Calculations on C2H8FN4O4P (Cc) (at 3 GPa) with HSE06+BSE yield a lowest direct exciton binding energy of 2.604 eV, an energy of the lowest optically active exciton of 5.117 eV and a refractive index at 589 nm including excitonic effects of 1.727.
With r2SCAN meta-GGA, we obtain for Cu2HgIn2S5 (Cm) a cell volume per atom of 22 Å3/atom.
Calculations on Au3BiSe4 (I-42m) with r2SCAN meta-GGA yield an electronic density of states near the Fermi level (within about 0.2 eV) of 0.606 states/eV per atom.
With TPSS, we obtain for Ta2WMoN4 (P3m1) an electronic density of states near the Fermi level (within about 0.2 eV) of 0.305 states/eV per atom.
With HSE06 hybrid DFT, we obtain for orthorhombic MgSiN2 (+0.8% strain applied along the [001] axis) a longest center-to-vertex distance in the N coordination polyhedron of 1.754 angstrom and an average strain perpendicular to the loading direction of -0.162 %.
Calculations on VCrIr6 (P4/mmm) with DFT (PBEsol) yield a computed band gap E_g of 0.0 eV.
With BEEF-vdW, we obtain for LaTa2Fe3 (P4/mmm) (collinear AFM, moments changing sign from one (110) plane to the next) (remark: doubtful: it includes the strain energy of another functional's geometry) an energy relative to the ferromagnetically initialized state of -1.46 meV per Fe atom.
Calculations on Tl2GeTe (I-42d) with r2SCAN meta-GGA yield a theoretical density of 7.172 g/cm^3, a mean NN distance of 2.763 angstrom, a lattice parameter along the a axis of 6.526 angstrom, a lattice constant c of 13.24 angstrom and a Tl-site bond length averaged over the 4 nearest neighbours of 2.851 angstrom.